{"compound": "LaYCu2Si2", "system": "(11-20)-cut slab, approximately 8 Å thick, indexed in the ordered unit cell, with Au on the outermost Cu sites", "method": "HSE06 hybrid DFT", "computed bandgap energy [eV]": 0.00}
{"compound": "La6P5S", "space_group": "C2/m", "system": "Vac_La^× center (site 2 of 2), 36 atoms/cell", "method": "DFT (PBEsol)", "electronic density of states near the Fermi level (within about 0.4 eV) [states/eV per atom]": 0.243}
{"compound": "CuPS", "space_group": "Pnma", "system": "Se_P center, 1 in every 8 substituted", "method": "PET-OMat-S (machine-learned potential)", "substitution energy E_sub [eV]": 1.11}
{"compound": "K2PdNiH6", "space_group": "P-3m1", "method": "r2SCAN meta-GGA", "computed bandgap energy [eV]": 0.00}
{"compound": "wurtz-stannite Ag2ZnSiS4 (0 1 0)", "system": "film thickness 13.8 Å", "method": "mBEEF", "remark": "doubtful: it includes the strain energy of another functional's geometry", "surface energy γ [J/m²]": 0.17}
{"compound": "K2LiGaAs2", "space_group": "Cmce", "method": "PBEsol+D3(BJ)", "computed bandgap energy [eV]": 0.78}
{"compound": "alpha-cristobalite silicon(IV) oxide", "space_group": "P41212", "system": "Pd_Si center, 1 in every 8 substituted", "method": "HSE06 hybrid DFT", "remark": "doubtful", "computed widest gap in the density of states around EF [eV]": 2.209, "lab value": "undoped SiO2 (phase not stated): band gap = 8.8 eV (approximate value)"}
{"compound": "BiAsSe3", "space_group": "R3m", "system": "two-dimensional structure, layer number N = 1", "method": "mBEEF", "remark": "doubtful", "E_vac − E_VBM [eV]": 6.16}
{"compound": "Cd4ZnTe5", "space_group": "I-4", "system": "(100) surface, 5.1 Å film", "method": "r2SCAN+D4", "electron affinity [eV]": 3.63}
{"compound": "NbCo4Cu", "space_group": "F-43m", "system": "neutral Cu vacancy, 24-atom cell, from the pure elements", "method": "DFT (PBEsol)", "defect formation enthalpy ΔHf [eV]": 2.12}
{"compound": "Ca3Ni2Sn4 (0 1 0)", "space_group": "C2/m", "system": "film thickness 9.1 Å", "method": "DFT-LDA", "remark": "doubtful: it includes the strain energy of another functional's geometry", "surface energy γ [J/m²]": 1.02}
{"compound": "Ti3AuAl2", "space_group": "Cmmm", "method": "HSE06 hybrid DFT", "electronic density of states near the Fermi level (within about 0.2 eV) [states/eV per atom]": 0.640}
{"compound": "ZrNi2Si2 (1 0 0)", "space_group": "I4/mmm", "system": "film thickness 5.6 Å", "method": "r2SCAN meta-GGA", "electronic density of states near the Fermi level (within about 0.2 eV) [states/eV per atom]": 0.728}
{"compound": "Ba2AgGa4Ge3", "space_group": "P-4m2", "system": "neutral Ga vacancy (site 1 of 3), 30-atom cell", "method": "r2SCAN meta-GGA", "electronic density of states near the Fermi level (within about 0.4 eV) [states/eV per atom]": 0.314}
{"compound": "TiPtGa", "space_group": "P63/mmc", "system": "Hf_Ti center, 1 in every 12 substituted", "method": "PET-MAD-S 1.6 (machine-learned potential)", "substitution energy E_sub [eV]": -0.05}
{"compound": "La2RuSi (11-20)", "space_group": "R3m", "system": "film thickness 10.4 Å", "method": "DFT-LDA", "remark": "doubtful: it includes the strain energy of another functional's geometry", "surface energy γ [J/m²]": 1.12}
{"compound": "NiSnSb", "space_group": "R-3m", "system": "Bi_Sb center, 1 in every 8 substituted", "method": "PET-OMAD-S (machine-learned potential)", "substitution energy E_sub [eV]": 0.22}
{"compound": "SrRhAs", "space_group": "P63/mmc", "method": "HSE12", "electronic density of states near the Fermi level (within about 0.4 eV) [states/eV per atom]": 0.658}
{"compound": "CaZn2P2", "space_group": "P-3m1", "system": "Te_P center, 1 in every 12 substituted", "method": "r2SCAN meta-GGA", "a-axis length [Å]": 4.086, "c lattice constant [Å]": 6.815, "average distance from the dopant site to its 4 nearest neighbors [Å]": 2.786, "relative change in volume per atom [%]": 3.498}
{"compound": "Pt3Cu7", "space_group": "P-1", "method": "r2SCAN+SOC", "electronic density of states near the Fermi level (within about 0.4 eV) [states/eV per atom]": 0.467}
{"compound": "Co4Fe4Pd3PtNi4", "space_group": "C2/m", "method": "PET-OMat-S (machine-learned potential)", "V/N [Å³/atom]": 12.4}
{"compound": "Ba2MgS2I2", "space_group": "I4/mmm", "method": "PBEsol+D3", "me* [m_e]": 0.43}
{"compound": "Hf2ZrC3", "space_group": "I4/mmm", "system": "(110) surface, 6.9 Å film", "method": "HSE06 hybrid DFT", "computed bandgap energy [eV]": 0.00}
{"compound": "CsRbAgAuSSe", "space_group": "P1", "method": "DFT (PBEsol)", "remark": "doubtful: it relaxed to a cell whose proportions differ from the given one's by over 8%", "computed bandgap energy [eV]": 1.56}
{"compound": "Sr2ZrMnO6", "space_group": "Fm-3m", "system": "La_Sr center, 1 in every 8 substituted", "method": "r2SCAN meta-GGA", "remark": "not the ground state", "a-axis length [Å]": 7.933, "average distance from the dopant site to its 12 nearest neighbors [Å]": 2.752, "relative change in volume per atom [%]": 0.747}
{"compound": "CoPt4Ni4", "space_group": "I4/mmm", "method": "EAM (force field)", "C44 [GPa]": 83.76, "Voigt-Reuss-Hill Poisson ratio ν_VRH": 0.376, "polycrystalline P-wave velocity [km/s]": 4.232, "polycrystalline transverse sound velocity [km/s]": 1.884, "Debye temperature from elastic constants [K]": 273.3}
{"compound": "Sr2Zn3O5 (0 1 0)", "space_group": "Immm", "system": "film thickness 4.2 Å", "method": "DFT (PBEsol)", "electron affinity [eV]": 3.05}
{"compound": "VCdI4", "space_group": "C2/m", "method": "r2SCAN+D3(BJ)", "magnetic moment per atom [μB/atom]": 0.50}
{"compound": "Ir5Ge7", "space_group": "I4mm", "system": "neutral Ge vacancy (site 2 of 3), 36-atom cell, Ge-rich", "method": "vdW-DF-cx", "remark": "doubtful: it includes the strain energy of another functional's geometry", "defect formation enthalpy ΔHf [eV]": 2.33}
{"compound": "U2Ir2Sn (1 0 0)", "space_group": "P4/mbm", "system": "film thickness 3.8 Å", "method": "DFT (PBEsol)", "magnetic moment per atom [μB/atom]": 0.71}
{"compound": "Ca5Ir3O12", "space_group": "P-62m", "system": "Hf_Ir center, 1 in every 6 substituted", "method": "DFT (PBEsol)", "remark": "doubtful: two programs disagree under PBEsol", "substitution energy E_sub [eV]": -7.40}
{"compound": "Ni8N (1 1 1)", "space_group": "Fm-3m", "system": "film thickness 16.4 Å", "method": "HSE06 hybrid DFT", "computed bandgap energy [eV]": 0.00}